First-principles data

Compound; Space group; Case; Method; Energy to create a vacancy of the most electronegative constituent (RPA-corrected) [eV]
WCoB; No. 62; neutral B vacancy defect (Vac_B); r²SCAN with the RPA's correction; 2.73